Calculations on MgP2 (P21/c) with r2SCAN yield a mean atomic volume of 23.1 Å³ per atom.
Calculations on ScMo5 (C2/m) with r2SCAN yield a mean atomic volume of 16.2 Å³ per atom.
With r2SCAN, we obtain for K2Pu3O8(TeO3)2 (P-1) a mean atomic volume of 16.9 Å³ per atom.
With r2SCAN, we obtain for SrAcScO4 (I4mm) a mean atomic volume of 15.1 Å³ per atom.
Calculations on EuHAsO4 (P2/c) with r2SCAN yield a mean atomic volume of 12.3 Å³ per atom.
Calculations on MnPd8Sb2 (Imm2) with r2SCAN yield a mean atomic volume of 16.4 Å³ per atom.
Calculations on WMo2Cr (F-43m) with r2SCAN yield a mean atomic volume of 14.7 Å³ per atom.
With r2SCAN, we obtain for Au5As (P4/mmm) a mean atomic volume of 17.9 Å³ per atom.
Calculations on CaMg14FeO16 (P4/mmm) with r2SCAN+U yield a mean atomic volume of 9.7 Å³ per atom.
Calculations on C10H14O4Pd (P21/c) with r2SCAN+rVV10 yield a mean atomic volume of 8.8 Å³ per atom.
Calculations on Ag2PdAuCl8 (P-1) with r2SCAN+rVV10 yield a mean atomic volume of 23.4 Å³ per atom.
Calculations on Y2Cu (C2/m) with r2SCAN yield a mean atomic volume of 25.6 Å³ per atom.